Computed values

zinc-blende MgSe (F-43m), -1.5% biaxial strain in the (001) plane; PET-OMat-S (machine-learned potential); volume per atom 27 Å3/atom
CS2 (P42/mnm), at 4 GPa; HSE06+D3; theoretical band gap E_g 2.9 eV
KLaSSe (R3m); GGA-PBEsol; m_h* (harmonic average over directions) 0.712 m_e; modulus of rigidity (Hill average) 22.20 GPa; VRH-averaged elastic modulus E 55.63 GPa; C11 77.69 GPa; C12 23.88 GPa
Sc3YN2 (P63/mmc); r²SCAN; density of states N(E) averaged over approximately E_F ± 0.4 eV 0.725 states/eV per atom
FePd3Ni4 (I4/mmm); HSE; volume per atom 13 Å3/atom
Cd4Hg2SeTe5 (Cm), at 3 GPa; Stillinger-Weber (force field); volume per atom 31 Å3/atom
Ta3AgAu (Fmm2), I4mm order; GGA-PBEsol; volume per atom 17 Å3/atom
Nb7Ti (I4/mmm); PET-OMat-S (machine-learned potential) (remark: without LO-TO splitting); maximum zone-center phonon frequency (no LO-TO splitting) 216 1/cm
BaSrRu2O6 (Imm2), +1.5% uniaxial strain along [001]; PET-OMat-S (machine-learned potential); strain energy 1.768 meV atom⁻¹; tension-positive uniaxial stress 2.933 GPa
SnMoSe3Te (Pm); HSE; theoretical band gap E_g 0.0 eV
Cs2CaZn2S4 (C2/m), on the lattice of Cs2CaCd2S4; PET-OMAD-S (machine-learned potential); bulk modulus K 20 GPa
NbP2 (C2/m), -1% biaxial strain in the (010) plane; PET-MAD-S 1.6 (machine-learned potential); strain energy 3.787 meV atom⁻¹; average in-plane stress (tensile positive) -3.874 GPa